First-principles data

formula, space group, system, theory, WF [eV]
Ta5B6, Cmmm, (101) surface, r²SCAN, 4.29